The (001) surface of Rh2Si (space group Pnma) (11.1 Å film) was studied in HSEsol, where its theoretical energy gap equals 0.00 eV.